DFT results

According to DFT (PBEsol), a bismuth substitutional on tin (site 3 of 3) in ordered Sn0.5Si0.5C [P3m1, no. 156] (11.1% Bi doping) has a theoretical largest Eg near the Fermi energy of 0.673 eV and a theoretical electronic gap between occupied and empty levels of 0.054 eV.

According to DFT (PBEsol), ordered Hf0.5Zr0.5N [P4/mmm, no. 123] has a volume of 12 Å^3/atom.

At the vdW-DF-cx level, the (110) facet of FeCo2Ni [P4/mmm, no. 123] (slab thickness = 5.2 Å) shows a density of states N(E) averaged over approximately EF ± 0.2 eV of 1.390 states/eV per atom, a spin polarisation of the electronic states near the Fermi level of -78.62 % and a highest spin moment of any atom of 2.845 μB.

According to RPBE, the (001) facet of anosovite-type Ta3N5 (slab thickness = 10.2 Å) (remark: doubtful: it includes the strain energy of another functional's geometry) has a γ_surf of 1.5 J/m^2.

According to LAK, a neutral N vacancy in In3NPAs [P3m1] (24-atom cell) has a density of states N(E) averaged over approximately EF ± 0.4 eV of 0.167 states/eV per atom.

At the DFT (PBE) level, neutral antisite gallium on the aluminum sublattice (site 2 of 2) in ordered In0.2Ga0.4Al0.4Sb [Cm, no. 8] (relative to the pure elements, supercell of 30 atoms) shows a formation enthalpy of 0.0 eV.

At the HSE06 hybrid DFT level, a 2D sheet of TiSnSe4 shows a theoretical E_gap of 0.0 eV.

At the EAM (force field) level, the (0001) facet of hcp Al [P6_3/mmc, no. 194] (slab thickness = 7.0 Å) shows a γ_surf of 0.8 J/m^2. Experimentally, Al (Fm-3m) has a mean surface energy of 0.98 J/m².

At the PBEsol+D3(BJ) level, a sheet of GaSe [P-6m2] (1 layer) (remark: doubtful: it includes the strain energy of another functional's geometry) shows a ΔHf of -0.4 eV atom⁻¹.

At the SevenNet-0 (machine-learned potential) level, AgCu2AuSn2 [I4mm, no. 107] shows a volume of 19 Å^3/atom.

At the revPBE level, the (110) facet of ordered PtGe0.5Si0.5 [Pmc2_1, no. 26] (slab thickness = 9.3 Å) shows a work function of 4.7 eV.

At the DFT (PBE) level, Y3LuN4 [Pm-3m, no. 221] (remark: doubtful: the gap is so narrow that the bands may be inverted) shows a hole conductivity effective mass (directional harmonic mean) of 0.364 m₀.